According to DFT-HSE06, Ca$_4$Sn$_3$O$_{10}$ (space group I4/mmm) has a ρ$_{calc}$ of 4.985 g cm⁻³, an average distance from each atom to its closest neighbor of 2.125 Å, a lattice parameter a of 4.019 Å, a length of lattice vector c of 27.91 Å and an average Sn-site bond length (6 nearest neighbors) of 2.012 Å.